DFT results

AlRu₂Ti in P4/mmm, #123 / optB88-vdW / DOS near EF (about ±0.4 eV) 0.547 states/eV per atom
VMoS₂Te₂ in P3m1, #156, Mo_V (q = 0), 24-atom cell / DFT-LDA (remark: doubtful) / DOS near EF (about ±0.4 eV) 0.354 states/eV per atom / near-EF spin polarization -18.69 %
HfNbAlC in P-3m1, Sc substituting for Hf, 1 in 8 / DFT (PBEsol) / DOS near EF (about ±0.4 eV) 0.360 states/eV per atom
palladosilicide (dipalladium silicide), Ge_Si (site 1 of 2), 11.1% Ge / r2SCAN meta-GGA / DOS near EF (about ±0.4 eV) 0.198 states/eV per atom
AuPd in R3̄m, #166, Zn_Au, 1 in 16 / DFT-LDA / DOS near EF (about ±0.4 eV) 0.594 states/eV per atom
AgMg in P4/mmm, #123, Pt_Ag, under +1.5% of biaxial strain in the (001) plane, 1 in 16 / optB88-vdW / DOS near EF (about ±0.4 eV) 0.303 states/eV per atom
MoIrO₅ in Amm2, #38, V_Mo (q = 0), under +1.2% of biaxial strain in the (001) plane (on the ordered crystal's own axes), 28-atom cell / DFT (PBEsol) / DOS near EF (about ±0.4 eV) 0.484 states/eV per atom
Ga₈CoY₂ in P4/mmm, #123, V_Ga (q = 0) (site 3 of 3), 33-atom cell / r2SCAN meta-GGA / DOS near EF (about ±0.4 eV) 0.343 states/eV per atom
Co2NiRuSi8 in Fmmm, neutral Co-on-Si antisite, 24-atom cell / DFT (PBE) / DOS near EF (about ±0.4 eV) 0.425 states/eV per atom / near-EF spin polarization -3.20 % / net spin magnetization integrated over the cell 0.657 μB / highest spin magnetic moment among all atomic sites 0.604 μB
hexagonal rhenium diboride in P6₃/mmc, #194 / DFT (PBE) / DOS near EF (about ±0.4 eV) 0.226 states/eV per atom
CsCl-type AuY, Au_Y (q = 0), 32-atom cell / DFT (PBEsol) / DOS near EF (about ±0.4 eV) 0.646 states/eV per atom
dinickel boride in I4/mcm, #140, V_Ni (q = 0), 24-atom cell / DFT (PBE) / DOS near EF (about ±0.4 eV) 0.644 states/eV per atom
211 MAX phase vanadium aluminium carbide, Pb_Al, 1 in 8 / DFT (PBE) / DOS near EF (about ±0.4 eV) 0.613 states/eV per atom
Au₂P₃TeI₂ in Pm, #6 / DFT (PBEsol) / DOS near EF (about ±0.4 eV) 0.496 states/eV per atom
MoTaS₂Te₂ in P6̄m2, #187 / PBE+D3(BJ) (remark: doubtful) / DOS near EF (about ±0.4 eV) 0.486 states/eV per atom
Al₆Re in Cmcm, #63, Ga_Al (site 2 of 3), 1 in 24 / r2SCAN meta-GGA / DOS near EF (about ±0.4 eV) 0.232 states/eV per atom
Co₂Li in P6₃/mmc, #194, Ni_Co (site 1 of 2), 12.5% Ni / r2SCAN meta-GGA / DOS near EF (about ±0.4 eV) 0.729 states/eV per atom / near-EF spin polarization -66.18 % / net spin magnetization integrated over the cell 12.35 μB / highest spin magnetic moment among all atomic sites 1.954 μB
manganese diboride in P6/mmm, #191, V_B (q = 0), 24-atom cell / DFT (PBEsol) / DOS near EF (about ±0.4 eV) 0.338 states/eV per atom / net spin magnetization integrated over the cell 0.001 μB / highest spin magnetic moment among all atomic sites 1.994 μB
Sc₂SeTe₂ in P6̄m2, #187, Se_Te (q = 0), 35-atom cell / DFT-LDA (remark: doubtful) / DOS near EF (about ±0.4 eV) 0.128 states/eV per atom
TiHfH₄ in R3̄m, #166, Zr_Hf, 25% Zr / revPBE / DOS near EF (about ±0.4 eV) 0.393 states/eV per atom
IrAg in P4/mmm, #123 / DFT (PBEsol) / DOS near EF (about ±0.4 eV) 1.297 states/eV per atom / near-EF spin polarization -9.90 % / highest spin magnetic moment among all atomic sites 0.521 μB
ZrSnTe4 in P-3m1, Ga substituting for Sn, 1 in 4 / rev-vdW-DF2 / DOS near EF (about ±0.4 eV) 0.451 states/eV per atom
Sn₂ZnAuMg₂ in R3m, #160, Pb_Mg (4-fold site), 1 in 8 / DFT (PBEsol) / DOS near EF (about ±0.4 eV) 0.291 states/eV per atom
YCo2Ge2 in I4/mmm / rev-vdW-DF2 / DOS near EF (about ±0.4 eV) 0.646 states/eV per atom
Li2CdPd in Fm-3m / DFT-LDA / DOS near EF (about ±0.4 eV) 0.261 states/eV per atom
palladium monogermanide in P2₁3, #198 / revPBE (remark: doubtful: the average over energy may be far from the value at the Fermi level itself, and can even change the other way) / DOS near EF (about ±0.4 eV) 0.358 states/eV per atom
NbPSe in C2/m / RPBE / DOS near EF (about ±0.4 eV) 0.499 states/eV per atom
ReMo₃S₈ in Cm, #8 / PBE+D3(BJ) (remark: doubtful) / DOS near EF (about ±0.4 eV) 0.349 states/eV per atom
rock-salt titanium(III) nitride in Fm3̄m, #225, Hᵢ (q = 0), 32-atom cell / DFT (PBE) / DOS near EF (about ±0.4 eV) 0.401 states/eV per atom
RuPdSi4 in R-3m / DFT (PBE) / DOS near EF (about ±0.4 eV) 0.365 states/eV per atom
Pt₂Sr in Fd3̄m, #227, Hᵢ (q = 0), 24-atom cell / DFT (PBEsol) / DOS near EF (about ±0.4 eV) 0.537 states/eV per atom
ZrHf₅N₆ in P2/m, #10, Nᵢ (q = 0), 24-atom cell / DFT-LDA / DOS near EF (about ±0.4 eV) 0.244 states/eV per atom